Simulation summary

We ran r2SCAN on Sn6S2SeTe3 in No. 12 (remark: doubtful: the cell's symmetry or starting geometry may have kept it from a lower structure) and found that its unit-cell edge length a is 7.525 Å, its lattice constant b is 12.99 Å and its lattice parameter c is 7.476 Å.